We ran r2SCAN+rVV10 on PdTeY2 (space group Cmcm) and found that its CIELAB lightness L* is 64, its a* value is 3, its b* (CIELAB color) is -1 and its chroma C* is 4.